tetragonal CsTiICl₂ (P4/mmm, No. 123), -1.5% uniaxial strain along [100] by PET-OMat-S (machine-learned potential) → average volume per atom 31.5 Å³ per atom
rhombohedral CdSnPSb (R3m, No. 160), on the lattice of CdGePSb by RPBE → near-Fermi-level density of states (DOS, window half-width ≈ 0.2 eV) 0.393 states/eV per atom, average band velocity magnitude at EF 4.243 10⁵ m/s
monoclinic Fe₃Pt₃PdNi₅ (Pm, No. 6) by PET-OMat-S (machine-learned potential) (remark: without LO-TO splitting) → ω_max(Γ) 243 cm-1
CuPt-ordered In₀.₅Ga₀.₅As (R3m, No. 160) by SCAN (remark: doubtful: it includes the strain energy of another functional's geometry) → ΔHf -0.33 eV/atom
rhombohedral TiSn₃S₈ (R-3m, No. 166) by r2SCAN → computed direct band gap 0.852 eV
SnGeSb4Se4Te4, sheet by HSE06@PBE (remark: doubtful: the step to a band edge, which was taken from another method's bands, may not hold here) → computed direct band gap 0.329 eV
orthorhombic TiMoCoAl (Pmmm, No. 47), +3% biaxial strain in the (010) plane, other dimensions held by r2SCAN+rVV10 → near-Fermi-level density of states (DOS, window half-width ≈ 0.2 eV) 1.138 states/eV per atom, average band velocity magnitude at EF 2.931 10⁵ m/s, strain-induced change in total energy 30.48 meV atom⁻¹, mean biaxial stress (tension positive) 11.23 GPa
orthorhombic HgCdSSe (Pmm2, No. 25) by PBEsol → average volume per atom 26.9 Å³ per atom
orthorhombic PbTiCl₆ (Pmma, No. 51) by LDA → average volume per atom 23.8 Å³ per atom
tetragonal SrZn₂Ge₂ (I4/mmm, No. 139) by PBEsol → ΔHf -0.39 eV/atom
tetragonal Ta₂Ga₃ (P4/m, No. 83) by PBE → near-Fermi-level density of states (DOS, window half-width ≈ 0.2 eV) 0.496 states/eV per atom
monoclinic CdAlS₂Cl (P2/m, No. 10) by PBEsol+D3(BJ) → electron effective mass 0.25 m0
rhombohedral ordered GaP₀.₅Sb₀.₅ (R3m, No. 160) by r2SCAN (remark: doubtful) → near-Fermi-level density of states (DOS, window half-width ≈ 0.2 eV) 0.018 states/eV per atom
β-strontium disilicide (I4₁/amd, No. 141) by LDA+SOC → near-Fermi-level density of states (DOS, window half-width ≈ 0.2 eV) 0.287 states/eV per atom
orthorhombic Ni₃Pd₃Sn₂ (Pmm2, No. 25) by PET-OMat-S (machine-learned potential) (remark: without LO-TO splitting) → ω_max(Γ) 222 cm-1
cubic MoRu₂Al (Fm-3m, No. 225) by PBE → bulk elastic modulus 244 GPa